Computed values

crystal & symmetry & case & method & remark & substitution energy [eV] \\
\hline
Ba2HF3 & R3m & S substituting for F (site 3 of 3), 1 in 12 & vdW-DF2 & doubtful: it includes the strain energy of another functional's geometry & 6.21 \\
TiRu$_3$O$_8$ & Cmmm & chlorine on the oxygen site (ClO) (site 3 of 3), 1 in 16 & MACE-MPA-0 (machine-learned potential) & - & 1.80 \\
Al4P3As & R3m & In substituting for Al (site 3 of 4), 1 in 16 & r²SCAN & doubtful: it includes the strain energy of another functional's geometry & 0.83 \\
In$_2$CTe & R3m & phosphorus on the carbon site (PC), 1 in 7 & PBE & - & -2.64 \\
LiTi$_2$O$_4$ & I4$_1$/amd & iron on the lithium site (FeLi), 1 in 4 & LDA & doubtful: it includes the strain energy of another functional's geometry & 4.07 \\
AgCuIn$_2$Te$_4$ & I$\bar{4}$ & lead on the indium site (PbIn) (site 1 of 2), 1 in 8 & PBEsol & doubtful: it includes the strain energy of another functional's geometry & 0.82 \\
TaSnS$_3$Se & Pm & gallium on the tin site (GaSn), 1 in 4 & PET-OMAD-S (machine-learned potential) & doubtful: it includes the strain energy of another functional's geometry & -0.07 \\
VW$_2$NbS$_8$ & Pmm2 & phosphorus on the sulfur site (P$_\text{S}$) (site 3 of 4), 1 in 16 & MACE-MPA-0 (machine-learned potential) & doubtful: it includes the strain energy of another functional's geometry & 1.33 \\